When the (112̄0) face of LaNiSb (P6₃/mmc) (film 8.7 angstroms in thickness) is calculated with DFT (PBEsol), the E_surf is 1.21 J/m^2.
We ran SCAN+rVV10 on the (100) surface of ScAsS (P4/nmm) (5.5 Å film) and found that its calculated band gap E_g is 0.00 eV.
We ran DFT (r2SCAN) on oxygen-site fluorine in fluorite plutonium dioxide (1/16 substitution) (remark: doubtful) and found that its DOS within ~0.4 eV of E_F is 0.821 states/eV per atom and its spin polarization near E_F is 100 %.
We ran DFT (r2SCAN) on silver-site lithium (next to 12 Ag) in ZrAg₅ (C2/m) (1/30 substitution) and found that its lattice parameter a is 9.774 Å, its lattice parameter b is 2.932 Å, its c-axis lattice parameter is 8.319 Å, its ⟨d⟩ from the doped site to its 12 NNs is 2.902 Å and its lattice volume change on a per-atom basis is -0.379 %.